Computed values

| Formula | Symmetry | Theory | Result | experimental value |
|---|---|---|---|---|
| tetragonal V₂Ni₂Al | #139 | GGA-PBE | density 6.49 g/cm³; energy above competing phases 95 meV/atom; cohesive energy 5.02 eV/atom; states at Fermi level 1.21 per eV per atom | - |
| rhombohedral Ba₂Pb(PO₄)₂ | #166 | r²SCAN | density 5.98 g/cm³; energy above competing phases 11 meV/atom; cohesive energy 5.58 eV/atom | - |
| CaH2 | P4/nmm | r²SCAN | density 1.93 g/cm³; cohesive energy 2.90 eV/atom | CaH2 (Pnma): density 1.9 g/cm³ (298 K), cohesive energy 2.75 eV per atom |
| InOCl | Pmmn | r2SCAN+rVV10 | density 4.75 g/cm³; energy above competing phases -5 meV/atom; cohesive energy 3.98 eV/atom | density 4.64 g/cm³ |
| hexagonal PtPb | #194 | r2SCAN+rVV10 | density 15.22 g/cm³; energy above competing phases -62 meV/atom; cohesive energy 4.90 eV/atom; states at Fermi level 0.45 per eV per atom | - |
| NaCl-type MgSe | - | r²SCAN | density 4.18 g/cm³; energy above competing phases 11 meV/atom; cohesive energy 3.58 eV/atom | density 4.21 g/cm³ (rock salt); MgSe (phase not stated): cohesive energy 662 kJ/mol (heats of formation) |
| monoclinic Ba₂MgMoN₄ | #4 | r²SCAN | density 5.13 g/cm³; energy above competing phases 16 meV/atom; cohesive energy 4.86 eV/atom | - |
| Pb3MgI8 | R-3m | optB86b-vdW | density 5.74 g/cm³; energy above competing phases 16 meV/atom | - |
| triclinic V₂O₅ | #2 | r²SCAN | density 3.35 g/cm³; cohesive energy 5.80 eV/atom | V2O5 (Pmmn): density 3.357 g/cm³, cohesive energy 5.6292 eV per atom (0 K) |
| rhombohedral NaCu₂Si | #166 | r²SCAN | density 4.01 g/cm³; energy above competing phases 20 meV/atom; cohesive energy 3.45 eV/atom; states at Fermi level 0.30 per eV per atom | - |
| tetragonal Sr₂NiZrO₆ | #87 | r²SCAN | density 5.80 g/cm³; cohesive energy 5.82 eV/atom | - |
| monoclinic PdGeS₃ | #12 | rev-vdW-DF2 | density 4.24 g/cm³; energy above competing phases -5 meV/atom | PdGeS3 (monoclinic): density 4.298 g/cm³ (X-ray density) |
| orthorhombic Ti₃Ru₂CuSb₃ | #44 | r²SCAN | density 7.60 g/cm³; energy above competing phases -23 meV/atom; cohesive energy 4.81 eV/atom | - |
| orthorhombic Zr₃As₂Se | #71 | r²SCAN | density 6.75 g/cm³; energy above competing phases 139 meV/atom; cohesive energy 5.49 eV/atom; states at Fermi level 0.53 per eV per atom | - |
| alpha-MoSi₂ | - | r2SCAN+rVV10 | density 6.33 g/cm³; energy above competing phases -158 meV/atom; cohesive energy 5.71 eV/atom; states at Fermi level 0.07 per eV per atom | density 6.2 g/cm³ (pore-free) |
| NaLi5As2 | P4/mmm | r²SCAN | density 2.81 g/cm³; energy above competing phases 33 meV/atom; cohesive energy 2.58 eV/atom | - |
| Cu2GaRhO4 | R-3m | r²SCAN | density 6.68 g/cm³; energy above competing phases 7 meV/atom; cohesive energy 4.58 eV/atom | - |
| NbBO4 | I41/amd | r2SCAN+D4 | density 5.26 g/cm³; energy above competing phases -61 meV/atom | density 5.27 g/cm³ (zircon type, X-ray density) |
| Y2Se2S | Cmcm | r2SCAN+rVV10 | density 5.00 g/cm³; cohesive energy 5.71 eV/atom | - |
| HgZn(SCN)4 | I-4 | r²SCAN | density 2.91 g/cm³; energy above competing phases 273 meV/atom; cohesive energy 4.43 eV/atom | - |
| monoclinic Li₅B₄C₆ | #12 | r2SCAN+rVV10 | density 2.26 g/cm³; energy above competing phases 19 meV/atom; cohesive energy 5.66 eV/atom; states at Fermi level 0.11 per eV per atom | - |
| hexagonal BaMg₉Ge₂ | #191 | r²SCAN | density 2.75 g/cm³; cohesive energy 2.23 eV/atom; states at Fermi level 0.302 per eV per atom | - |
| trigonal PdCu₂H₂ | #164 | r²SCAN | density 8.85 g/cm³; energy above competing phases 150 meV/atom; states at Fermi level 0.22 per eV per atom | - |
| AlHf4N3 | P63/mmc | r²SCAN | density 11.94 g/cm³; energy above competing phases 21 meV/atom; cohesive energy 6.97 eV/atom; states at Fermi level 0.23 per eV per atom | - |
| TlReO4 | I41/a | r²SCAN | density 6.89 g/cm³; energy above competing phases -171 meV/atom; cohesive energy 5.16 eV/atom | TlReO4 (phase not stated): density 6.89 g/cm³ |
| rhombohedral NaSbS₂ | #166 | optB86b-vdW | density 3.82 g/cm³ | NaSbS2 (β, NaCl type, high-temperature modification, Fm-3m): density 3.54 g/cm³ (directly measured, not X-ray density) |
| orthorhombic CaNiZnSi | #63 | GGA-PBEsol | density 4.63 g/cm³; states at Fermi level 0.58 per eV per atom | - |
| rhombohedral HfZr₂N₃ | #166 | r²SCAN | density 9.37 g/cm³; states at Fermi level 0.37 per eV per atom | - |
| cubic LiSc₂Ga | #225 | r²SCAN | density 3.62 g/cm³; cohesive energy 3.49 eV/atom; states at Fermi level 0.66 per eV per atom | - |
| tetragonal NbAs | #105 | GGA-PBEsol | density 8.13 g/cm³; states at Fermi level 0.03 per eV per atom | NbAs (tetragonal, I41md): density 7.93 g/cm³ |
| 413 MAX phase AlTi₄N₃ | - | r²SCAN | density 4.81 g/cm³; energy above competing phases -23 meV/atom; cohesive energy 6.23 eV/atom; states at Fermi level 0.15 per eV per atom | density 4.76 g/cm³ (theoretical density from lattice parameters) |
| M-NdTaO₄ | - | r²SCAN | density 8.11 g/cm³; energy above competing phases -64 meV/atom | - |